Simulation summary

Calculations on splitting of CH₃C(C)NCCH* into CH₃C(C)NC* + CH* on the mixed cobalt/silicon-terminated CoSi(100) surface with harmonic transition-state theory on r²SCAN+rVV10//rev-vdW-DF2 (remark: the same calculation in rev-vdW-DF2 missed its lab check on barriers; the slab's lower magnetic state isn't used) yield a log10 of the rate constant of the forward reaction in s⁻¹ at 200 °C of 0.0, a log10 of the rate constant of the forward reaction in s⁻¹ at 300 °C of 2.3, a log10 of the rate constant of the forward reaction in s⁻¹ at 400 °C of 4.0 and a log10 of the reverse reaction rate per site in s⁻¹ at unit coverages and 300 °C of 3.1.

Calculations on the reaction MoH(Cp)* → MoH* + (Cp)* on Mo(110) with harmonic transition-state theory on RPBE//rev-vdW-DF2 yield a log10 of the rate constant of the forward reaction in s⁻¹ at 200 °C of 9.1, a log10 of the rate constant of the forward reaction in s⁻¹ at 300 °C of 9.8, a log10 of the rate constant of the forward reaction in s⁻¹ at 400 °C of 10.3 and a log10 of the reverse reaction rate per site in s⁻¹ at unit coverages and 300 °C of 10.9.

Calculations on the reaction cyclo[C(CH2CH3)CH2CH2CH2CH2]* → cyclo[C(CH2CH3)CH2CH2CH2CH]* + H* on Ru(0001) with harmonic transition-state theory on r²SCAN+rVV10//rev-vdW-DF2 (remark: the same calculation in rev-vdW-DF2 missed its lab check on barriers; the saddle is mainly another motion than the bond's breaking) yield a log10 of the rate constant of the forward reaction in s⁻¹ at 200 °C of 10.9, a log10 of the rate constant of the forward reaction in s⁻¹ at 300 °C of 11.2, a log10 of the rate constant of the forward reaction in s⁻¹ at 400 °C of 11.5 and a log10 of the reverse reaction rate per site in s⁻¹ at unit coverages and 300 °C of 2.4.

With harmonic transition-state theory on optB88-vdW//rev-vdW-DF2, we obtain for the reaction acac* → CH3CCHC(CH3)O* + O* on Al-terminated RuAl(100) (acac: acetylacetonate) (remark: the same calculation in rev-vdW-DF2 missed its lab check on barriers) a log10 of the rate constant of the forward reaction in s⁻¹ at 200 °C of 7.5, a log10 of the rate constant of the forward reaction in s⁻¹ at 300 °C of 8.5, a log10 of the rate constant of the forward reaction in s⁻¹ at 400 °C of 9.3 and a log10 of the reverse reaction rate per site in s⁻¹ at unit coverages and 300 °C of 5.5.

With harmonic transition-state theory on optB88-vdW//rev-vdW-DF2, we obtain for dissociation of cyclic CH(SiH)CHCHCHCH* into (Cp)* + SiH* on Ni/Si-terminated NiSi(111) (remark: the same calculation in rev-vdW-DF2 missed its lab check on barriers) a log10 of the rate constant of the forward reaction in s⁻¹ at 200 °C of 9.5, a log10 of the rate constant of the forward reaction in s⁻¹ at 300 °C of 10.3, a log10 of the rate constant of the forward reaction in s⁻¹ at 400 °C of 10.9 and a log10 of the reverse reaction rate per site in s⁻¹ at unit coverages and 300 °C of 1.8.

Calculations on the reaction CH2CCCHCH2CHC* → CCHCH2CHC* + CH2C* on Ir(111) with harmonic transition-state theory on r²SCAN+rVV10//rev-vdW-DF2 (remark: the same calculation in rev-vdW-DF2 missed its lab check on barriers) yield a log10 of the rate constant of the forward reaction in s⁻¹ at 200 °C of 5.3, a log10 of the rate constant of the forward reaction in s⁻¹ at 300 °C of 6.7, a log10 of the rate constant of the forward reaction in s⁻¹ at 400 °C of 7.7 and a log10 of the reverse reaction rate per site in s⁻¹ at unit coverages and 300 °C of -3.8.

With harmonic transition-state theory on rev-vdW-DF2, we obtain for CCHCHCO(ads) → CCCHCO(ads) + H(ads) on the W(110) surface (remark: this method missed its lab check on barriers) a log10 of the rate constant of the forward reaction in s⁻¹ at 200 °C of 1.9, a log10 of the rate constant of the forward reaction in s⁻¹ at 300 °C of 3.9, a log10 of the rate constant of the forward reaction in s⁻¹ at 400 °C of 5.3 and a log10 of the reverse reaction rate per site in s⁻¹ at unit coverages and 300 °C of 2.7.

With harmonic transition-state theory on r²SCAN+rVV10//rev-vdW-DF2, we obtain for the reaction Rh(MeCp)(chd)* → Rh(cyclo[CH2CHCHCHCHCH])(MeCp)* + H* on Rh(211) (chd: 1,3-cyclohexadiene) (remark: the same calculation in rev-vdW-DF2 missed its lab check on barriers; DFT didn't follow the whole path; the slab's lower magnetic state isn't used) a log10 of the rate constant of the forward reaction in s⁻¹ at 200 °C of 11.9, a log10 of the rate constant of the forward reaction in s⁻¹ at 300 °C of 12.1, a log10 of the rate constant of the forward reaction in s⁻¹ at 400 °C of 12.2 and a log10 γ at 300 °C, γ = reaction probability per gas-surface collision of 0.0.